rev-vdW-DF2 run on Al1 Ga1 Te5 (space group Cmc2₁) finished: mixing enthalpy with respect to Cmc21 Ga₂Te₅ and Cmc21 Al₂Te₅ = -0.637 meV/atom
WC run on perovskite YGaO3 (space group Pnma), Cd substituting for Y, 1 in 8 finished: net magnetic moment of the simulation cell (spin only) = 0.990 Bohr magnetons, max. atomic spin moment ms = 0.242 Bohr magnetons
HSE06 run on P1 Se1 Y1 Zr1 (space group R3m), point defect v_P⁰, 28-atom supercell, referenced to the pure elements (remark: doubtful: it includes the strain energy of another functional's geometry) finished: defect formation energy = 4.5 eV
r2SCAN run on Ge1 Hf1 Ti1 (space group P-62m) finished: V/N = 18 Å3/atom
r2SCAN run on ordered GeS₀.₄Se₀.₄Te₀.₂ (space group Cm), (010) surface, 7.8 Å thick layer finished: theoretical band-gap energy = 1.0 eV
HSE06 run on Ba6 Ni5 O15 (space group R32), point defect Au_Ni (site 2 of 3), on 1 of 5 sublattice sites (remark: doubtful) finished: theoretical widest band gap in the vicinity of the Fermi level = 1.655 eV
vdW-DF-cx run on V2Rh2In (space group I4/mmm) finished: theoretical band-gap energy = 0.0 eV
HSEsol run on Ba1 Ge3 Ir1 (space group I4mm) finished: DOS within ~0.4 eV of EF = 0.322 states/eV per atom
r2SCAN run on La2FeAlO6 (space group I4/m) (remark: not the ground state) finished: magnetization M = 0.5 μB/atom
r2SCAN run on In2GaTe2Se (space group I4mm), (100) surface, 6.3 Å film finished: surface formation energy = 0.3 J/m^2
PBEsol run on Br1 H1 S1 Tl2 (space group P2₁/m), (100) surface, 12.0 Å thick layer finished: ionization potential (IP) = 4.9 eV
HISS run on F6 Li2 Pt1 (space group P4₂/mnm), (100) surface, 9.3 Å thick layer finished: theoretical lowest direct bandgap = 2.086 eV
r2SCAN run on CdZn4S2Te3 (space group Cm) finished: conduction-band effective mass = 0.14 m_e
HSE06 run on Ca2 Cu1 Fe1 O3 S1, slab model of the (100) surface, about 8 Å thick, with manganese in place of the outermost iron (remark: doubtful) finished: electron affinity χ = 2.9 eV
r2SCAN run on sinoite (Si₂N₂O), point defect Co_Si, on 1 of 16 sublattice sites finished: net magnetic moment of the simulation cell (spin only) = 5 Bohr magnetons, max. atomic spin moment ms = 2.967 Bohr magnetons
SOGGA run on ZrTiSiGeTe2 (space group Pmm2) finished: V/N = 19 Å3/atom